{"formula": "CoNiCu", "sg": "P3m1", "xc": "rMS-RPBEl", "atomic volume [Å³ per atom]": 11.0}
{"formula": "oxygen (O)", "sg": "#139", "case": "at 4 GPa, started as I4/mmm", "xc": "rev-vdW-DF2", "atomic volume [Å³ per atom]": 9.7}
{"formula": "MgCdGe", "sg": "#216", "case": "+2.25% uniaxial strain along [111]", "xc": "MS0", "atomic volume [Å³ per atom]": 22.2}
{"formula": "Ga7P5Sb2", "sg": "#160", "case": "+1.5% biaxial strain in the (10-10) plane", "xc": "OFR2", "atomic volume [Å³ per atom]": 22.6}
{"formula": "Na2TaVS4", "sg": "#187", "xc": "MACE-MPA-0 (machine-learned potential)", "atomic volume [Å³ per atom]": 17.7}
{"formula": "LiC2N3", "sg": "#63", "xc": "rVV10", "atomic volume [Å³ per atom]": 11.2}
{"formula": "ZnGa6Al", "sg": "#123", "case": "at 10 GPa", "xc": "r2SCAN meta-GGA", "atomic volume [Å³ per atom]": 15.1}
{"formula": "MgScIr4", "sg": "#216", "case": "-1% uniaxial strain along [111]", "xc": "PET-OMat-S (machine-learned potential)", "atomic volume [Å³ per atom]": 16.7}